Task: estimate the r²SCAN result for the (11-20) surface of FeCN2 (space group P63/mmc) (4.6 Å film) (remark: not the ground state).
Answer: specific surface energy 0.59 J m⁻²

Q: What does GGA-PBEsol give for Zn at the In position in Pd6InSb (space group P-6m2, no. 187) (substitution level 1/6)?
A: The N(E) within ~0.4 eV of E_F is 0.478 states/eV per atom.

Task: estimate the GGA-PBEsol result for the (1 0 0) surface of CoPtNi2 (space group I-4m2, no. 119) (thickness t = 7.2 Å).
Answer: total magnetic moment per atom 0.92 μ_B/atom

In experiments on Sb2Se1.5Te1.5 (alloy), the optical gap is 0.09 eV (optical properties).
Task: estimate the r2SCAN+D3(BJ) result for ordered Sb2Se1.5Te1.5 (space group Cm, no. 8).
Answer: calculated electronic band gap 0.24 eV

Task: estimate the r²SCAN result for the (0 0 1) surface of La2HfZrPt2 (space group Ibam, no. 72) (thickness t = 4.7 Å).
Answer: ⟨d_NN⟩ 2.603 Å, slab thickness d between the centres of the outermost atoms 2.894 Å and shortest interatomic distance d_min 2.523 Å

Task: estimate the PET-OMat-S (machine-learned potential) result for Y4Sb2PBi (space group P4/mmm).
Answer: enthalpy of formation -1.13 eV/atom

Task: estimate the SCAN result for the (1 1 0) surface of Na2HgSe2 (space group I4/mmm, no. 139) (thickness t = 9.0 Å).
Answer: conduction band minimum below the vacuum level 3.59 eV

Task: estimate the HSE result for ordered Hf0.5Zr0.5Zn2 (space group F-43m, no. 216).
Answer: N(E) within ~0.4 eV of E_F 0.846 states/eV per atom

Task: estimate the r²SCAN result for the (1 0 0) surface of Fe4Ni5 (space group I4/mmm, no. 139) (thickness t = 3.8 Å).
Answer: calculated electronic band gap 0.00 eV

Q: What does rMGGAC give for Mg8In6AlCd (space group I4/mmm, no. 139)?
A: The N(E) within ~0.4 eV of E_F is 0.347 states/eV per atom.

Q: What does r²SCAN give for Ba2Pd6BAs (space group R-3m, no. 166)?
A: The N(E) within ~0.4 eV of E_F is 0.483 states/eV per atom.

Task: estimate the MS-PBEl result for Pt substituting for Mn in MgMn2O4 (space group Fddd) (1 in 8).
Answer: calculated max. energy gap near E_F 0.710 eV and calculated gap between the highest occupied and lowest unoccupied levels 0.710 eV

Task: estimate the HSE result for a neutral Sc vacancy in Sc4TiAl3 (space group P4/mmm, no. 123) (supercell size: 32 atoms).
Answer: N(E) within ~0.4 eV of E_F 0.429 states/eV per atom, spin polarization near the Fermi level -3.52 %, total spin magnetic moment of the cell 12.82 Bohr magnetons and largest atomic spin magnetic moment 1.979 Bohr magnetons

Q: What does GGA-PBEsol give for In4HfTiSe6 (space group Pm) (remark: doubtful: it includes the strain energy of another functional's geometry)?
A: The E_mix (ref. In2TiSe3 and In2HfSe3, both P21/m) is 1.917 meV atom⁻¹.

Q: What does SCAN+rVV10 give for HfTi2SiO8 (space group Imm2, no. 44)?
A: The calculated max. energy gap near E_F is 2.122 eV and the calculated gap between the highest occupied and lowest unoccupied levels is 2.122 eV.

Task: estimate the r²SCAN result for Ba3ZrTa2O9 (space group P4/mmm, no. 123).
Answer: a-axis length 4.128 Å and unit cell dimension c 12.40 Å

Task: estimate the r²SCAN result for Bi substituting for Sn in La3Ir2PtSn3 (space group P31m) (1 in 9).
Answer: N(E) within ~0.4 eV of E_F 0.407 states/eV per atom

Q: What does r2SCAN+SOC give for the (100) surface of ZrPd2Zn2 (space group P4/mbm) (11.0 Å film) (remark: doubtful: it includes the strain energy of another functional's geometry)?
A: The specific surface energy is 1.72 J m⁻².

Task: estimate the r²SCAN result for In at the Ag position in Mo5Ag2 (space group I4/mmm, no. 139) (substitution level 1/10).
Answer: a-axis length 3.126 Å, unit cell dimension c 23.59 Å, average nearest-neighbor distance at the 14-coordinate dopant site 3.082 Å and per-atom volume change ΔV/V_0 1.530 %

Q: What does GGA-PBEsol give for LaCu2P2 (space group I4/mmm, no. 139)?
A: The lowest q = 0 optical phonon frequency ν_opt (minus sign if imaginary) is 106.9 cm⁻¹.

Q: What does HSE give for a neutral Sb vacancy (site 2 of 3) in In4Ga3As4Sb3 (space group Cm, no. 8) (42-atom supercell, elemental reference states) (remark: doubtful: it includes the strain energy of another functional's geometry)?
A: The E_f is 1.81 eV.

Task: estimate the r²SCAN result for W5Sn (space group Cmmm, no. 65).
Answer: average volume per atom 16.6 Å3/atom

Q: What does HSE give for a neutral H vacancy (1-fold site) in KH3Cu2P2O8F2 (space group C2/m, no. 12) (supercell size: 36 atoms)?
A: The calculated gap between the highest occupied and lowest unoccupied levels is 0.630 eV, the total spin magnetic moment of the cell is 3 Bohr magnetons and the largest atomic spin magnetic moment is 0.796 Bohr magnetons.

Task: estimate the GLLB-SC result for GeBiSbTe4 (space group C2/m, no. 12).
Answer: average electron effective mass 0.12 m_e

Task: estimate the PET-OMat-S (machine-learned potential) result for Ta10CuPd (space group P-1).
Answer: average volume per atom 17.6 Å3/atom

Q: What does r²SCAN give for a neutral Pd vacancy (site 3 of 7) in Pd13Sn2 (space group P-1, no. 2) (supercell size: 30 atoms)?
A: The average outward displacement of the defect's nearest neighbors is -0.044 Å and the maximum host-atom displacement Δr_max is 0.078 Å.

Q: What does HSE give for Zr substituting for Nb in KNbO3 (space group Fd-3m) (1 in 8)?
A: The calculated max. energy gap near E_F is 4.377 eV, the calculated gap between the highest occupied and lowest unoccupied levels is 0.000 eV, the total spin magnetic moment of the cell is 1 Bohr magnetons and the largest atomic spin magnetic moment is 0.067 Bohr magnetons.

Task: estimate the PBEsol+DMFT result for Co at the Pt position in PtNi5Ga2 (space group I4/mmm, no. 139) (substitution level 1/4).
Answer: max. long-lived d moment (PM state) 1.058 Bohr magnetons and largest instantaneous d-shell magnetic moment 1.631 Bohr magnetons

Q: What does rev-vdW-DF2 give for Ag2Au2AsP3O8 (space group Pm, no. 6)?
A: The average volume per atom is 15.6 Å3/atom.

Q: What does PET-OMat-S (machine-learned potential) give for HfZr3W4Ag4 (space group I4mm)?
A: The Voigt–Reuss–Hill shear modulus is 44.23 GPa, the Hill-averaged Young's modulus is 119.8 GPa, the maximum zone-centre vibrational frequency of the computational cell is 208.6 cm⁻¹, the E_mix (ref. HfWAg and ZrWAg, both P4/nmm) is 4.544 meV atom⁻¹, the Poisson's ratio (Voigt–Reuss–Hill average) is 0.354 and the longitudinal wave speed c_L in a polycrystal is 4.011 km s⁻¹.

Task: estimate the r2SCAN+SOC result for a neutral Rh vacancy (site 2 of 2) in ScZrRh6 (space group P4/mmm, no. 123) (32-atom supercell, elemental reference states) (remark: doubtful: it includes the strain energy of another functional's geometry).
Answer: E_f 2.16 eV

Task: estimate the GGA-PBEsol result for the (101) surface of CuInSn (space group P42/mmc) (3.6 Å film).
Answer: workfunction 4.18 eV